At the HSE06 on r2SCAN+rVV10 geometries level, planar-constrained hexagonal h-Al0.75Sc0.25N with 16.7% of the cations replaced by Y (epitaxially strained to the (0001) plane of the wurtzite phase at -2% biaxial strain, single Al28Sc12Y8N48 SQS) (remark: not checked against measurements) shows an energy relative to the wurtzite film of 355.2 meV per formula unit.

At the GGA-PBEsol level, planar-constrained hexagonal h-AlN with 16.7% of the cations replaced by La (epitaxially strained to the (0001) plane of the wurtzite phase at 0% biaxial strain, single Al40La8N48 SQS) (remark: not checked against measurements) shows an energy relative to the wurtzite film of 410.5 meV per formula unit.